Formula & Symmetry & Functional & Remark & Formation energy [eV/atom] \\
\hline
Rb$_2$CoF$_6$ & No. 225 & WC & doubtful: it includes the strain energy of another functional's geometry & -2.21 \\